Calculated properties

Calculations on an In atom (bonded to 6 O; to 5 O without the defect; 2.63 Å from the defect) at interstitial H (charge +1; as a hydroxyl; nearest metals In at 2.6 Å, Zn at 2.7 Å, In at 2.8 Å, Ga at 3.0 Å and In at 3.1 Å) in amorphous InGaZnO4 of low density (5.53 g/cm³) with LAK on r2SCAN geometries (remark: such values missed their lab check, which had only other elements; a learned potential made the glass) yield a ¹¹⁵In nuclear quadrupole coupling constant (C_Q) of -278 MHz.